Calculations on an O atom (bonded to 1 In and 2 Ga; 2.63 Å from the defect) at an O vacancy (charge +2; the missing O was bonded to 2 Ga and 1 Zn; nearest metals Zn at 1.6 Å, Ga at 2.3 Å, Ga at 2.3 Å, Ga at 2.6 Å and Ga at 3.2 Å) in amorphous form of InGaZnO4 with DFT (r2SCAN) (remark: not checked against measurements; a learned potential made the glass; without the cell's charged background, about 0.2 eV higher per unit of positive charge; with the core hole its sign may differ) yield an initial-state O 1s binding-energy shift (relative to its element's mean in the defect-free film) of 0.43 eV and an initial-state O 1s binding-energy shift (relative to the same atom without the defect) of 0.33 eV.